DFT results

[ωB97M-V/SMD//B3LYP-D4] the first transition state in the aqueous cleavage of the B-N bond of B(OH)2-NHBH2 (a cluster model of boron nitride) by HF, 3 further explicit waters, etchant at 1 mol/L, associative path; at this point: B-F forms and H transfer: WBI of the B–N bond to the leaving group = 0.84, IAO-derived charge of the boron center = 0.90 e, leaving N atom charge (IAO) = -0.82 e, B-F WBO (bond being formed) = 0.28